First-principles data

Ti5AlSn3 intermetallic (P6_3/mcm) / DFT-r2SCAN / mean Bader charge (Ti): 1.01 e / mean Bader charge (Al): -0.71 e / mean Bader charge (Sn): -1.45 e
magnesium cobalt oxide MgCo4O8 (C2/m) / r2SCAN+U / mean Bader charge (Mg): 1.77 e / mean Bader charge (Co): 1.58 e / mean Bader charge (O): -1.01 e
magnesium fluoride (MgF2) (Imma) / DFT-r2SCAN / mean Bader charge (Mg): 1.80 e / mean Bader charge (F): -0.90 e
copper zinc gold fluoride CuZnAuF6 (C2/c) / DFT-r2SCAN / mean Bader charge (Cu): 1.40 e / mean Bader charge (Zn): 1.53 e / mean Bader charge (Au): 1.24 e / mean Bader charge (F): -0.70 e
barium niobium fluoride BaNbF6 (C2/m) / DFT-r2SCAN / mean Bader charge (Ba): 1.79 e / mean Bader charge (Nb): 2.71 e / mean Bader charge (F): -0.75 e
PdNi3Ti2ZrAs4 (Pm) / DFT-r2SCAN / mean Bader charge (Zr): 1.68 e / mean Bader charge (Ti): 1.43 e / mean Bader charge (Ni): -0.15 e / mean Bader charge (Pd): -0.46 e / mean Bader charge (As): -0.90 e
Ca2NiSn2 intermetallic (C2/m) / DFT-r2SCAN / mean Bader charge (Ca): 1.36 e / mean Bader charge (Ni): -0.73 e / mean Bader charge (Sn): -0.99 e
lanthanum nickel carbide La8Ni2C (C2/m) / DFT-r2SCAN / mean Bader charge (La): 0.66 e / mean Bader charge (Ni): -1.63 e / mean Bader charge (C): -1.99 e